Formula & Symmetry & Case & Functional & Remark & Result \\
\hline
monoclinic HfO$_2$ & P2$_1$/c & tantalum-on-hafnium substitution paired with an interstitial nitrogen atom (Ta$_{\mathrm{Hf}}$–N$_{\mathrm{i}}$), charge -3, spin 1/2, about C1 symmetry, nucleus: Hf with 7 O at 2.04 to 2.24 Å, 3.48 Å from the atom with the most spin & DD-PBE0 on HSE06 geometries & - & net spin on the atom (in its Voronoi cell) 0.006 electrons \\
gas-phase ligand exchange Ni(EtCp)2 + AlCl3 → Ni(EtCp)Cl + Al(EtCp)Cl2 & - & - & ωB97X-D3(BJ) & - & reaction entropy at 298 K and 1 bar 25.8 J/(mol K); zero-point contribution to the reaction enthalpy 2.2 kJ/mol \\
gas-phase abstraction Sc(N(CH$_3$)$_2$)3 + OH → Sc(CH$_3$NCH$_2$)(N(CH$_3$)$_2$)2 + H$_2$O & - & - & ωB97M-V//ωB97X-D3(BJ) & - & Eckart tunneling factor at the highest transition state (100 °C) 1; Eckart tunneling factor at the highest transition state (200 °C) 1; Eckart tunneling factor at the highest transition state (300 °C) 1; Eckart tunneling factor at the highest transition state (400 °C) 1 \\
bare Ni(111) substrate & - & ordered monolayer of the carboxylic acid C13H10O2 (R-COOH → RCOO* + ½ H2, R = biphenyl-4-yl), 3.85 × 10¹⁴ molecules/cm², 2 per cell & optB88-vdW on rev-vdW-DF2 geometries & this kind of calculation missed its lab check; such changes were mostly too negative; noisy by about 0.05 eV & change in work function on coating -1.46 eV \\
CH$_3$CH$_2$O adsorbed on Ru(0001) precovered with 2.9 tmm per nm² & - & 1.02 nm² cell, tmm: trimethylenemethane & RPBE//rev-vdW-DF2 & the same calculation in rev-vdW-DF2 missed its lab check on clean surfaces & formation energy (against CH4(g), H2O(g) and H2(g)) 2.91 eV; change in adsorption energy from the clean surface (positive if weaker) 1.08 eV \\
subsurface interstitial F under the Co/Si-terminated CoSi(100) surface & - & the most weakly bound atom of an adsorbed layer of 5.1 F atoms/nm² (4 per cell), with the others left on the surface, most stable site up to 2.15 Å deep & rev-vdW-DF2 & - & height of F above the clean surface's top atoms -1.17 Å; distance from F to the nearest Si 1.83 Å; distance from F to the nearest Co 1.94 Å; distance from F to the nearest other F of the layer 4.00 Å; Bader charge of F -0.86 e \\
amorphous SrTiO3 & - & reaction Sr-O + NH3 → Sr-NH2 + H-O of one molecule with one Sr-O bond, at one 2.5 Å bond picked as typical, with the attacked Sr bonded to 8 O, and the leaving O to 1 Ti and 4 Sr at angles of 87°, 95°, 104° and 105° to the bond & r²SCAN+rVV10 & barely checked against measurements; a learned potential made the glass; other bonds change too; probably about 0.2 eV too low, to judge by coupled cluster on molecules; the search is unsure in glasses with a metal; includes the molecule's move from another atom, where it may react more easily; the attacked bond doesn't fully break & activation barrier (from the molecule's lowest state beside the bond) 1.38 eV \\
CH$_2$C(CH$_2$)N on the mixed hafnium/nitrogen-terminated HfN (100) surface & - & - & RPBE//rev-vdW-DF2 & the same calculation in rev-vdW-DF2 missed its lab check & formation energy (against CH4(g), NH3(g) and H2(g)) 3.36 eV \\
ordered AlSb$_{0.75}$As$_{0.25}$ & P$\bar{4}$3m & interstitial potassium atom (K$_{\mathrm{i}}$), ordered phase of the alloy & DD-RSH-CAM + a hydrogenic model with r²SCAN's band mass & a lower state may be missing; spin-orbit coupling matters here, and is left out; this method missed its lab check & transition level above valence band (+1/0) 1.45 eV; transition level below conduction band (+1/0) 0.02 eV \\
a shorted capacitor of polar (Pca21) Hf0.5Zr0.5O2 (111) between Pt(111) electrodes & - & 6 cation planes thick, ordered alloy, fcc Pt strained to fit the film, abrupt single-domain model, polarization counted from cubic fluorite, with 1/2 O removed for each outermost cation at its top interface, polarized away from the top interface, planes counted from the interface that the polarization points away from & r²SCAN+rVV10 & not checked against measurements & out-of-plane polar cation-anion offset in cation plane 2 0.17 Å; out-of-plane polar cation-anion offset in cation plane 3 0.17 Å; out-of-plane polar cation-anion offset in cation plane 4 0.18 Å; out-of-plane polar cation-anion offset in cation plane 5 0.17 Å; out-of-plane polar cation-anion offset in cation plane 6 0.24 Å \\
near-interface Si dangling bond with three O back-bonds at SiO$_2$/Si-strained Si$_{0.5}$Ge$_{0.5}$(001) & - & 3.6 Å into the amorphous SiO2 from interface 2, total charge 0, reaction: Si-H + H2O → Si-OH + H2 & HSE06 & one path at one site in one model; an end point may not be fully relaxed; the products have a lower arrangement; not checked against measurements & reverse barrier 1.93 eV; reaction energy (final less initial state) -0.38 eV \\
amorphous InGaO_x (In/Ga = 1/5) & - & O atom (bonded to 3 Ga; 3.25 Å from the defect) at an O vacancy (charge 0; the missing O was bonded to 1 In and 2 Ga; nearest metals Ga at 1.4 Å, In at 2.0 Å, Ga at 2.7 Å, Ga at 2.9 Å and Ga at 3.3 Å) & r²SCAN & such values missed their lab check; a learned potential made the glass & quadrupole coupling C_Q of ¹⁷O 6.00 MHz; field-gradient asymmetry η 0.19 \\